crystal, symmetry, functional, atomic volume [Å3/atom]
BaSrMgH6, P3m1, hybrid DFT (HSE06), 13.1